{"formula": "Na2H6SeSO10", "sg": "#1", "xc": "rev-vdW-DF2", "electron band mass [m₀]": 0.85}
{"formula": "Mg2SnSiO6", "sg": "#146", "xc": "GGA-PBE", "electron band mass [m₀]": 0.37}
{"formula": "rhombohedral perovskite mercury titanate", "sg": "#167", "case": "uniaxial strain ∥ [1-100]: -1%", "xc": "GGA-PBE", "electron band mass [m₀]": 0.42}
{"formula": "CsCNO", "sg": "#62", "xc": "GGA-PBEsol", "electron band mass [m₀]": 0.57}
{"formula": "GaB2N2P", "sg": "#156", "case": "using the AlB2N2P cell parameters", "xc": "GGA-PBEsol", "electron band mass [m₀]": 0.42}
{"formula": "GeSi5N8", "sg": "Pm", "case": "+2% uniaxial strain along [010], other dimensions held", "xc": "GGA-PBEsol", "electron band mass [m₀]": 0.48}
{"formula": "germanium carbide", "sg": "#156", "case": "(0001) biaxial strain, ε = -4.5%", "xc": "GGA-PBEsol", "electron band mass [m₀]": 0.69}
{"formula": "beta-Y2Si2O7", "sg": "C2/m", "xc": "GGA-PBEsol", "electron band mass [m₀]": 0.50}
{"formula": "Pb2CaMoO6", "sg": "#225", "xc": "WC", "electron band mass [m₀]": 0.69}
{"formula": "Ge3Si3N8", "sg": "#143", "case": "(11-20) biaxial strain, ε = +2%", "xc": "GGA-PBEsol", "electron band mass [m₀]": 0.37}
{"formula": "CdH2O2", "sg": "#164", "case": "+4.5% uniaxial deformation along [11-20], cell otherwise fixed", "xc": "rev-vdW-DF2", "electron band mass [m₀]": 0.31}
{"formula": "ZrSi5N8", "sg": "I-4", "case": "+1.5% biaxial strain in the (001) plane", "xc": "GGA-PBE", "remark": "doubtful", "electron band mass [m₀]": 1.19}